formula & space group & case & functional & remark & result \\
\hline
amorphous Ga-Zn oxide (Ga:Zn = 5:1) & - & O atom (neighbours Ga at 1.85 Å (which has 4 O), Ga at 1.86 Å (4 O), Ga at 2.04 Å (5 O)), defect-free, quenched sample 7, 1 eV broadening, energy scale calibrated to ZnO's measured peak & r²SCAN with a full core hole & such values missed their lab check; a learned potential made the glass & onset of the O K-edge absorption (where the cross-section reaches 0.25 Mb) 532.73 eV; centroid of the O K-edge absorption (over 528 to 548 eV) 538.81 eV; peak energy of the O K-edge absorption (1st of 3 peaks) 534.4 eV; peak energy of the O K-edge absorption (2nd of 3 peaks) 538.0 eV; peak energy of the O K-edge absorption (3rd of 3 peaks) 545.0 eV \\
low-density a-InGaZnO4 (ρ = 5.24 g/cm³) & - & In atom (neighbours O at 2.08, 2.11, 2.14, 2.20 and 2.32 Å; nearest metal Zn at 2.76 Å; 3.59 Å from the defect) at an O vacancy with one H 3.9 Å away (charge 0; as H on metal; the missing O was bonded to 1 In, 2 Ga and 1 Zn; the metals nearest to the vacant site are In at 2.0 Å, Zn at 2.3 Å, Zn at 2.4 Å, In at 2.6 Å and Zn at 3.5 Å) & HSE06 on r²SCAN geometries & a learned potential made the glass; it may ionize in a larger cell; this form is never the stable one in HSE06 & net s spin on the atom (in its PAW sphere) 0.010 electrons; net p spin on the atom (in its PAW sphere) 0.001 electrons; net d spin on the atom (in its PAW sphere) 0.000 electrons \\
amorphous In-Ga-Zn oxide (In:Ga:Zn = 1:4:1) & - & O atom (neighbours Ga at 1.98 Å (which has 6 O), Ga at 1.99 Å (4 O), In at 2.12 Å (4 O), In at 2.20 Å (5 O); 2.56 Å from the defect) at an O vacancy holding one H (charge 0; as H on metal; the missing O was bonded to 1 In and 2 Ga; nearest metals Ga at 1.7 Å, Ga at 2.1 Å, In at 3.0 Å, Ga at 3.2 Å and Ga at 3.3 Å) & LAK on r²SCAN geometries & a learned potential made the glass; it may ionize in a larger cell; this form is never the stable one in HSE06 & net s spin on the atom (in its PAW sphere) 0.011 electrons; net p spin on the atom (in its PAW sphere) 0.069 electrons \\
amorphous indium-zinc oxide (1:2 In:Zn) & - & O atom (bonded to 1 In and 3 Zn; 2.58 Å from the defect) at an O vacancy (charge 0; the missing O was bonded to 4 Zn; nearest metals Zn at 1.4 Å, Zn at 1.6 Å, Zn at 1.7 Å, Zn at 2.3 Å and Zn at 3.1 Å) & r2SCAN meta-GGA & such values missed their lab check; a learned potential made the glass & quadrupole coupling C_Q of ¹⁷O -3.98 MHz; field-gradient asymmetry η 0.65 \\
Ga dangling bond with three N back-bonds plus an added F atom near the interface between SiO2 and GaN(1-100) & - & 0.6 Å from interface 1 on the GaN side & HISS & one site in one model; shallow levels aren't counted; a lower structure may be missing & stable charge across the gap of GaN 0.00 e \\
gas-phase dissociative ionization e⁻ + TiCl3(NMe2) → TiCl2(NMe2) + Cl⁺ + 2 e⁻ & - & - & CCSD(T)//ωB97X-D3(BJ) & not checked against measurements; some of this molecule's thresholds have a large triples correction & thermochemical threshold energy at 0 K 17.18 eV \\
ferroelectric o-phase (Pca21) HfO2 (111) layer between two grounded Co (0001) contacts & - & 6-cation-plane film, Co (hcp) strained to match, abrupt contacts, single-domain state, P vs. cubic fluorite & PBEsol on r²SCAN+rVV10 geometries & the same calculation in r2SCAN+rVV10 missed its lab check; an electrode reconstructed; includes any change in the interface's bonding & change in the electron barrier on polarization switching (pointing away from the electrode minus toward it) -0.09 eV \\
Cu & Fm-3m & free-standing 1.14 nm thick (110) film, 9 atomic layers, with 5.5 Cl atoms/nm² adsorbed in an ordered layer on the top face, 300 K, current along [001] & PBEsol on rescaled r²SCAN geometries & not checked against measurements & ballistic conductance per width (Fermi level shifted by -0.2 eV) 10.8 G₀/nm; ballistic conductance per width (Fermi level shifted by -0.1 eV) 11.0 G₀/nm; ballistic conductance per width (Fermi level shifted by +0.1 eV) 11.8 G₀/nm; ballistic conductance per width (Fermi level shifted by +0.2 eV) 11.6 G₀/nm \\
ZnSe (zinc(II) selenide) & - & Si_Zn defect, 1E20 defects/cc, defect charge +2, free-carrier scattering off & HSE06 (partly with r²SCAN force constants) + T-matrix and Boltzmann transport & the same calculation in r2SCAN missed its lab check on dopants that give free carriers & mean phonon-defect scattering rate from the mass change alone (0.5 THz) 0.0060 ns⁻¹; mean phonon-defect scattering rate from the mass change alone (1 THz) 0.12 ns⁻¹; mean phonon-defect scattering rate from the mass change alone (1.5 THz) 0.92 ns⁻¹; mean phonon-defect scattering rate from the mass change alone (2 THz) 6.0 ns⁻¹; mean phonon-defect scattering rate from the mass change alone (3 THz) 38 ns⁻¹ \\
the gas-phase abstraction Ta(CH3O)5 + O → Ta(CH3O)4(HCHO) + OH & - & - & PW6B95-D3(BJ)//ωB97X-D3(BJ) & the same calculation in ωB97M-V missed its lab check on activation energies; the saddle lies below the separated products & activation enthalpy at 298 K (from separated reactants, triplet path) -59.8 kJ/mol \\
HfO2/SiO2 on Si(110) & - & Si dangling bond (backed by three Si, a centre of the Pb family) near the interface, 0.8 Å into the Si from interface 4, the lower (110) face of Si against SiO2, total charge 0, reaction: Si• + H2 → Si-H + H & RPBE & one path at one site in one model; the same calculation in HSE06 missed its lab check & reaction energy from separated reactants to separated products 1.39 eV \\
alpha-germanium monoselenide & - & Cr_i defect & r²SCAN+rVV10 with HSE06 band edges & a lower state may be missing; less sure for a partly filled d or f shell; a charge may not be stable & transition level above valence band (+3/+2) 0.04 eV; transition level below conduction band (+3/+2) 1.31 eV; transition level above valence band (+1/0) 0.92 eV; transition level below conduction band (+1/0) 0.44 eV; transition level above valence band (0/-1) 1.06 eV; transition level below conduction band (0/-1) 0.30 eV \\
monoclinic hafnium dioxide & - & S_O–C_O pair, ground-state structure at each charge state q & r2SCAN meta-GGA & not checked against measurements & relaxation volume (charge -2, Fermi level at the valence band top) 13.1 Å³; relaxation volume (charge -2, Fermi level at the conduction band bottom) 11.4 Å³; slope of the formation energy with tensile biaxial strain in the (001) plane (charge -2, Fermi level at the valence band top) -409 meV/%; slope of the formation energy with tensile strain under uniaxial stress along [100] (charge -2, Fermi level at the valence band top) -145 meV/% \\
Ru (ruthenium metal) & Fm-3m & relaxed [100] tensile loading at a fixed hydrostatic pressure of −2 GPa, stress and strain measured from equilibrium at that pressure & r2SCAN meta-GGA & past the first instability in r2SCAN & lowest phonon frequency (over a small supercell's wavevectors without the translations, negative if imaginary, at 7.5% tensile strain) -1.43 THz; lowest phonon frequency (over a small supercell's wavevectors without the translations, negative if imaginary, at 12.5% tensile strain) -3.21 THz; lowest phonon frequency (over a small supercell's wavevectors without the translations, negative if imaginary, at 20% tensile strain) -4.28 THz \\
a-SiO2 with 4.1 OH/nm² & - & etch step (*O)SiF3 + HF(g) + NH3(g) → *OH + NH3(g) + SiF4(g) (HF breaking the last Si-O back bond, with NH3 as the proton's relay; once the site has reacted with 1 HF), initial bond lengths at one Si site: Si–F 1.56, 1.57, 1.57 Å, Si–O 1.59 Å, cell area 1.45 nm² & ωB97M-V//r²SCAN+rVV10 & r2SCAN+rVV10 missed its lab check on barriers; a barrierless path may exist; a better way to the gas may need less; a higher saddle may lie on the way; one patch of a glass that a learned potential made; one site of one small amorphous model; the saddle covers only a later part of the step; the surface is metastable, as it has a lower form & overall barrier (largest rise from any state to a later one, desorption included) 1.56 eV \\
Ta & P42/mnm & S migration by the interstitial mechanism, in the fastest direction, along [001], under 1 bar each of H2S and H2, as if the solution stayed dilute and no compound formed & r²SCAN + harmonic transition-state theory & not checked against measurements; beyond the dilute limit, so only a formal value & log10 of the permeability in atoms/(m s) (100 °C) 10.8; log10 of the permeability in atoms/(m s) (400 °C) 14.5; log10 of the permeability in atoms/(m s) (800 °C) 16.3 \\
a-In–Ga–Zn–O with cation ratio In:Ga:Zn = 2:3:1 & - & O atom (neighbours Ga at 1.89 Å (which has 3 O), Ga at 1.98 Å (5 O), Zn at 2.04 Å (4 O), Zn at 2.24 Å (5 O); 3.48 Å from the defect) at an O vacancy holding one H (charge 0; as H on metal; the missing O was bonded to 2 In, 1 Ga and 1 Zn; nearest metals In at 2.0 Å, Zn at 2.2 Å, Ga at 2.4 Å, In at 2.9 Å and Ga at 3.5 Å) & HSE06 on r²SCAN geometries & a learned potential made the glass; it may ionize in a larger cell; this form is never the stable one in HSE06 & net s spin on the atom (in its PAW sphere) 0.008 electrons; net p spin on the atom (in its PAW sphere) 0.099 electrons \\
the reaction WBr* → W* + Br* on Si-terminated tetragonal WSi2(112) precovered with 14.5 Si per nm² & - & 1.24 nm² cell & optB88-vdW//rev-vdW-DF2 & this method puts whole depositions too far uphill; the surface itself rearranges; the layer rearranges into a lower form than its reference; an adsorbed state may be short-lived; the search may have missed a lower arrangement of the layer & reaction energy (each species adsorbed separately) 0.19 eV \\
γ-InSe (R3m) with Zn on 3.12% of the In sites (5.3×10²⁰ cm⁻³) & - & bulk layered crystal, periodic array of neutral dopants, site beside 3 Se and 1 In (in its layer's lower half, along z), at the undoped r2SCAN+rVV10 lattice, site symmetry 3m, no spin-orbit coupling & LAK on r²SCAN+rVV10 geometries & the same calculation in HSE06 missed its lab check; another form is close in energy, and other methods may prefer it & calculated change in the band gap (undoped host with as many holes in jellium) 0.011 eV; rise of the absorption edge (undoped host with as many holes in jellium) 0.609 eV; optical effective mass (undoped host with as many holes in jellium) 0.562 m_e; unscreened plasma energy (undoped host with as many holes in jellium) 1.14 eV \\
lanthanum diffusion along the CSL heterointerface of Rh(111) and Al-terminated α-phase Al2O3(0001) & - & surface cell ratio 3:1, misorientation 30°, ε1 = -2.2% and ε2 = -2.2% in Al2O3 & RPBE & the same calculation in r2SCAN missed its lab check; an idealized interface; the cell's two interfaces act on each other across the thin layer & migration barrier of the pair of substitutional La and a vacancy on Rh sites (along [-101]) 2.41 eV; migration barrier of the pair of substitutional La and a vacancy on Rh sites (along [1-21]) 2.41 eV \\
a single Ir adatom on Hf(0001) & - & - & DFT (PBEsol) & the same calculation in r2SCAN+rVV10 missed its lab check on metal adatoms & adsorption energy from the free atom (negative if bound) -9.266 eV \\
single-layer SnS-type SnSiSe2 with upper Si/Se and lower Sn/Se atoms & - & in a form with the cell's two metals shifted opposite ways, on the polar form's lattice & r²SCAN+rVV10 & not checked against measurements; the gap closes away from the polar form, so it's sensitive to the k-mesh & energy relative to the polar form 211.89 meV per 4-atom cell \\
shorted Hf0.5Zr0.5O2-based FeCAP (Pca21 phase, (001) orientation) with CoSi2(001) electrodes terminated by silicon & - & 8 cation planes thick, ordered alloy, fluorite-type CoSi2 strained to fit the film, abrupt single-domain model, polarization counted from cubic fluorite, with 1 O added for each outermost cation at its top interface, polarized toward the top interface & PBEsol with a finer k-mesh on r²SCAN+rVV10 geometries & the same calculation in HSE06 missed its lab check; the electrode is strained by up to 5.1%; an electrode reconstructed & electron barrier (interface that the polarization points away from) 1.20 eV; electron barrier (interface that the polarization points toward) 0.93 eV; hole barrier (interface that the polarization points away from) 2.82 eV; hole barrier (interface that the polarization points toward) 3.09 eV \\
GaP (gallium(III) phosphide) & - & Hg_Ga defect, charge 0, spin 1/2, about Cs symmetry, nucleus: P with 3 Ga at 2.32 to 2.35 Å and 1 Hg at 2.48 Å, 4.05 Å from the atom with the most spin, mean of 2 alike & DD-PBE0 on HSE06 geometries & probably depends on the cell's size; sensitive to the k-mesh; the isotropic part lacks core polarization & isotropic ³¹P hyperfine coupling a 7.88 MHz; axial ³¹P hyperfine coupling b (A∥ = a + 2b) 20.2 MHz \\